With r²SCAN+rVV10 with HSE06 band edges, we obtain for interstitial H in CdZnSe2 in Pmn21 (in the growth that favours it most) a defect formation energy with E<sub>F</sub> halfway between the VBM and CBM of 1.78 eV. With r²SCAN with HSE06 band edges, we obtain for phosphorus on the silicon site (P<sub>Si</sub>) in triclinic SrY<sub>2</sub>Si<sub>3</sub>O<sub>10</sub> in P-1, #2 (2i site at (0.38, 0.76, 0.63), under the growth conditions most favorable for the defect) (remark: further charges may be stable) a defect formation energy with E<sub>F</sub> halfway between the VBM and CBM of 0.02 eV. Calculations on an arsenic-on-indium antisite defect (As<sub>In</sub>) in tetragonal In<sub>2</sub>AsP in P-4m2, #115 (optimal growth conditions for forming the defect) with r²SCAN+rVV10 with HSE06 band edges (remark: further charges may be stable) yield a defect formation energy with E<sub>F</sub> halfway between the VBM and CBM of 1.30 eV. With r²SCAN with HSE06 band edges, we obtain for a gallium-on-lanthanum antisite defect (Ga<sub>La</sub>) in orthorhombic Sr<sub>2</sub>LaGaO<sub>5</sub> in Fmmm, #69 (optimal growth conditions for forming the defect) a defect formation energy with E<sub>F</sub> halfway between the VBM and CBM of 1.60 eV.